{"compound": "In2Ga6As5Sb3", "space_group": "P3m1", "system": "S substituting for As (site 3 of 5), 1 in 15", "method": "r2SCAN", "remark": "doubtful: the moment doesn't fit the electron count, so bands are partly filled on this k-mesh", "net spin magnetization integrated over the cell [Bohr magnetons]": 0.572, "maximum site-projected spin moment [Bohr magnetons]": 0.048}
{"compound": "TiSi₇C₈", "space_group": "Cm", "system": "P(C) defect (site 6 of 8), 1 in 16", "method": "MVS", "net spin magnetization integrated over the cell [Bohr magnetons]": 0.928, "maximum site-projected spin moment [Bohr magnetons]": 0.386}